First-principles data

With rev-vdW-DF2, we obtain for a neutral Ga vacancy (V(Ga)) (7-fold site) in CaPdGa11 in No. 2 (26-site supercell) an electronic density of states near the Fermi level (within about 0.4 eV) of 0.367 states/eV per atom.
With PET-OMat-S (machine-learned potential), we obtain for IrNi5Zn6 in No. 65 a formation energy per atom of -0.2 eV per atom.
With DFT (PBEsol), we obtain for Ti4MoC4 in No. 87 an atomic volume of 11 Å³/atom.
With RS-DDH, we obtain for As replacing N (As(N)) (site 2 of 3) in Ba2VN3 in No. 64 (1/12 substitution) a calculated max. energy gap near EF of 2.189 eV and a calculated electronic gap between occupied and empty levels of 2.189 eV.
With r2SCAN meta-GGA, we obtain for Cd substituting for Zn (site 1 of 4) in MgZn7O8 in C2/m (1 in 21) an energy of substitution of 1.1 eV.
With HSEsol, we obtain for a (100)-oriented surface of Ti2NbGe2 in No. 127 (6.8 Å thick film) a calculated E_gap of 0.0 eV.
With SevenNet-0 (machine-learned potential), we obtain for a (100)-oriented surface of CrCo3 in No. 139 (5.2 Å thick film) a γ_surf of 2.2 J m⁻².
With PBEsol+D3, we obtain for a (001)-oriented surface of ordered CaSe0.8Te0.2 in No. 87 (9.0 Å thick film) (remark: doubtful: it includes the strain energy of another functional's geometry) a γ_surf of 0.6 J m⁻².
Calculations on a neutral Hf vacancy (V(Hf)) in Mg3Hf2TaN6 in No. 12 (36-site supercell) with r2SCAN meta-GGA yield an average outward relaxation of the first-neighbor shell around the defect of 0.140 angstrom and a largest displacement of a host atom of 0.192 angstrom.
With r2SCAN meta-GGA, we obtain for RhCu in No. 141 a formation energy per atom of 0.1 eV per atom.
Calculations on a (100)-oriented surface of Ca2CdAsBi in No. 36 (6.7 Å thick film) with DFT (PBEsol) yield an electron affinity χ of 3.9 eV.
Calculations on a (010)-oriented surface of ordered In0.5Al0.5P0.5Sb0.5 in No. 11 (9.9 Å thick film) with DFT-LDA yield an electronic density of states near the Fermi level (within about 0.2 eV) of 0.331 states/eV per atom.
Calculations on Ba2Sc2O5 in Cm with HSE06 hybrid DFT yield a calculated max. energy gap near EF of 4.313 eV and a calculated electronic gap between occupied and empty levels of 4.313 eV.
Calculations on a (11-20)-oriented surface of LaAuO in No. 166 (10.1 Å thick film) with HSE06 hybrid DFT yield a γ_surf of 0.6 J m⁻².
Calculations on Be4CdTe5 in No. 119 with PET-OMAD-S+D3(BJ) (machine-learned potential) yield a Hill-averaged shear modulus GH of 30.79 GPa, a Young's modulus (Voigt–Reuss–Hill average) of 78.57 GPa, a stiffness matrix element C11 of 103.5 GPa, a stiffness matrix element C12 of 23.37 GPa, a stiffness matrix element C13 of 44.69 GPa and a stiffness matrix element C33 of 94.77 GPa.
Calculations on a (110)-oriented surface of Hf2ZrNi in No. 123 (8.9 Å thick film) with r2SCAN+rVV10 yield an electronic density of states near the Fermi level (within about 0.2 eV) of 0.921 states/eV per atom.